Computed values

a-In-Zn-O (cation ratio In:Zn = 2:1), O atom (bonded to 3 In and 1 Zn; 3.46 Å from the defect) at interstitial H (charge +1; as a hydroxyl; nearest metals In at 2.4 Å, In at 2.7 Å, In at 2.8 Å, In at 2.9 Å and In at 3.3 Å) by HSE06 on r2SCAN geometries (remark: such values missed their lab check; a learned potential made the glass) → ¹⁷O quadrupolar coupling constant C_Q -1.69 MHz
amorphous 2:1:2 indium-gallium-zinc oxide, O atom (bonded to 2 In and 2 Zn at 1.99 to 2.18 Å), sample 1, generated by quenching, no defect introduced by r2SCAN (remark: such values missed their lab check; a learned potential made the glass) → ¹⁷O quadrupolar coupling constant C_Q -2.20 MHz, η (EFG) 0.52
amorphous In-Zn oxide (In:Zn = 1:1), O atom (bonded to 2 In and 1 Zn; 2.98 Å from the defect) at an O vacancy holding one H (charge +1; as H on metal; the missing O was bonded to 2 In and 1 Zn; nearest metals In at 2.0 Å, Zn at 2.1 Å, In at 2.2 Å, In at 3.1 Å and Zn at 3.7 Å) by r2SCAN (remark: such values missed their lab check; a learned potential made the glass; the sign means little, as η is near 1) → ¹⁷O quadrupolar coupling constant C_Q -4.62 MHz, η (EFG) 0.94
amorphous In-Zn oxide (In:Zn = 1:3), O atom (bonded to 1 In and 3 Zn; 3.33 Å from the defect) at interstitial H (charge +1; as a hydroxyl; nearest metals Zn at 2.4 Å, Zn at 2.4 Å, Zn at 2.5 Å, Zn at 2.9 Å and Zn at 2.9 Å) by LAK on r2SCAN geometries (remark: such values missed their lab check; a learned potential made the glass) → ¹⁷O quadrupolar coupling constant C_Q 2.17 MHz